When beta-NbON is calculated with DFT-r2SCAN, the ρ is 6.34 g/cm3, the energy above the lowest-energy combination of other phases is -68 meV per atom and the cohesive energy of the solid is 6.66 eV/atom.